Calculations on SiBr(ads) → Br(ads) + Si(ads) on Mo(110) with 14.3 Si atoms per nm² preadsorbed (lateral cell area: 1.12 nm²) with optB88-vdW//rev-vdW-DF2 (remark: the same calculation in rev-vdW-DF2 missed its lab check on clean surfaces' barriers; the surface itself rearranges; a lower path, on which other bonds change too, may exist) yield an E_TS − E_IS, with the adsorbed reactant as initial state of 0.80 eV.
Calculations on the reaction Si2H6* → SiH3SiH2* + H* on Ru(0001) precovered with 11.8 Si per nm² (1.02 nm² cell) with r²SCAN+rVV10//rev-vdW-DF2 (remark: the same calculation in rev-vdW-DF2 missed its lab check on clean surfaces' barriers; the layer has a lower arrangement that the search missed) yield an E_TS − E_IS, with the adsorbed reactant as initial state of 0.10 eV and an energy of the activated complex relative to the reactant in the gas phase of -0.29 eV.